Calculated properties

* a single Au adatom on Mo(110) under 3% of biaxial tension: RPBE (remark: the same calculation in r2SCAN+rVV10 missed its lab check on metal adatoms) adatom adsorption energy E_ads (gas-phase atom as zero, negative if bound) -3.191 eV
* cluster of 3 Ti atoms on the bare NiAl(110) surface, energetically best arrangement flat on the substrate: r2SCAN+rVV10 minimum intra-cluster Ti-Ti bond length 2.48 Å, shortest distance to a surface Ni atom 2.36 Å, cluster net spin magnetic moment from Hirshfeld analysis 3.4 μB, E_adh, frozen free-cluster reference (positive = bound) 8.87 eV
* dimerized silicon (100)-(2×1) with one Si–H bond per dimer atom, reaction Si-H* + Zr(MeCp)2Me(OMe) → Si-Zr(MeCp)2(OMe)* + CH4 (ligand exchange on a hydrogen-ended surface), A_cell = 1.18 nm²: HSE06-D3(BJ)//r2SCAN+rVV10 with a ωB97M-V cluster correction (remark: not checked against measurements; crowded by its periodic images) ΔE‡ relative to the adsorbed reactants 1.52 eV, relative energy of the TS (separated reactants = 0) 0.74 eV, reverse activation barrier Ea,r with respect to the adsorbed products 1.82 eV, maximum rise in energy from any state to a later one on the full reaction and desorption profile 1.52 eV
* gas-phase reaction Ta(N(CH3)2)5 + SiH3OH → Ta(N(CH3)2)4(OSiH3) + HN(CH3)2, second reactant: a molecular model of a lone silanol, in its smallest model; surface modeled: silica: ωB97X-D3(BJ) length of the first reactant's tantalum–nitrogen bond undergoing reaction 2.02 Å, MBO(Ta–N) for the reacting bond in the first reactant 1.10, Hirshfeld partial charge on the Ta atom of the first reactant 0.73 e, R_H–O (reacting bond in reactant 2) 0.96 Å, Mayer bond order of the reacting H-O bond in the second reactant 0.94
* glassy As2Se3, one NH3 molecule, single-cell bottleneck, center-to-nearest-atom distance 2.41 Å in the pristine glass, closest approach 2.35 Å between H and Se: rev-vdW-DF2 on r2SCAN+rVV10 geometries (remark: not checked against measurements; a learned potential made the glass; a lower path may be missing) energy barrier for permeation from the gas phase to the highest saddle point on the most favourable path through the glass 0.30 eV, energy barrier for diffusion along the easiest path through the glass (highest point minus lowest-energy site) 0.79 eV
* HfCl2I2 + HI → HfClI3 + HCl (gas-phase protonolysis): ωB97X-D3(BJ) length of the first reactant's hafnium–chlorine bond undergoing reaction 2.31 Å, MBO(Hf–Cl) for the reacting bond in the first reactant 1.19, Hirshfeld partial charge on the Hf atom of the first reactant 0.52 e, R_H–I (reacting bond in reactant 2) 1.61 Å, Mayer bond order of the reacting H-I bond in the second reactant 0.99
* monoclinic zirconium oxide, nearest-neighbor Ca_Zr–Vac_O pair, charge +1, spin 1/2, on the O site with 3 Zr at a mean 2.09 Å, about C1 symmetry, nucleus: O with 4 Zr at 2.15 to 2.27 Å, 2.73 Å from the atom with the most spin: DD-PBE0 on HSE06 geometries (remark: this charge is never the stable one) Fermi contact hyperfine coupling a_iso of ¹⁷O -3.87 MHz, anisotropic part b of the ¹⁷O hyperfine interaction (A∥ = a_iso + 2b) -3.88 MHz, CQ(¹⁷O) -0.84 MHz, Voronoi spin population of the atom 0.019 electrons
* monoclinic HfO2 [P21/c], Ca on Hf's site next to S on O's site, charge +1, spin 1/2, on the O site with 3 Hf at a mean 2.08 Å, about C1 symmetry, nucleus: Hf with 6 O at 2.02 to 2.20 Å and 1 S at 2.50 Å, 2.5 Å from the atom with the most spin: DD-PBE0 on HSE06 geometries (remark: this charge is never the stable one) Voronoi spin population of the atom -0.001 electrons
* SiN:H (Si-rich, amorphous, H content 13 at.%, model Si52N56H16), reaction Si-H + HBr → Si-Br + H2 of one molecule with one Si-H bond, for one typical 1.48 Å Si–H bond, with the attacked Si bonded to 1 H, 2 N and 1 Si, and the leaving H to 1 Si: transition-state theory on r2SCAN+rVV10 (remark: not checked against measurements; the glass is a bond-switching model; other bonds change too; may be several orders of magnitude too high; the highest of 3 saddles; rough, as the saddle's unstable mode wasn't resolved; a higher saddle may lie on the way; no tunnelling or back reaction) decadic logarithm of the rate in s⁻¹, normalised per bond, with the dissolved molecules in equilibrium with 1 bar of gas at 25 °C -26.9
* initially bare GaN(10-10), after replacing 3.0 N per nm² by 3 Br each, 0.99 nm² cell: r2SCAN+rVV10 (remark: a rebuilt layer, which a real surface needn't reach) number of cleaved back bonds in the supercell 2
* pristine Cu(111), Si atom (bonded to 2 F, and to 3 Cu of the surface) of intact adsorbed SiF2, 1.14 nm⁻² coverage: RPBE ΔSCF on r2SCAN+rVV10 geometries (remark: its lab check passed, but had no case like this) Si 2p3/2 core-level binding energy relative to EF (calibrated against one experimental peak) 100.87 eV
* interstitial H in amorphous In-Ga-Zn oxide (In:Ga:Zn = 2:2:1), 168-atom sample no. 8: HSE06 + transition-state theory with r2SCAN prefactors (remark: a learned potential made the glass; the activation energy is too high, to judge by measurements) Ea(D) of the defect (q = +1, 100–400 °C) 1.00 eV, log10 of the diffusion prefactor in cm²/s (charge +1, 100 to 400 °C) -1.7